At the MACE-MPA-0 (machine-learned potential) level, neutral Se on the S site (Se_S) (site 7 of 7) in trigonal Ta₂W₂S₇Se (space group #156) (36-atom simulation cell, with respect to the elemental phases) (remark: doubtful: it includes the strain energy of another functional's geometry) shows an energy of formation of 0.39 eV.
According to rev-vdW-DF2, a neutral F interstitial in W2S3Se (space group P3m1) (24-atom cell, from the pure elements) has an energy of formation of 1.85 eV.